Simulation summary

Crystal & Space group & System & Theory & Result \\
\hline
Ta2Mo3Si & P63/mmc & (10-10) face, slab: large & RPBE & adsorption energy of H by RPBE -0.83 eV; adsorption energy of N by RPBE -2.09 eV; adsorption energy of H less that of N by RPBE 1.256 eV \\
SrPd2Zn3 & Cmcm & (100) face & RPBE & adsorption energy of H by RPBE -0.01 eV \\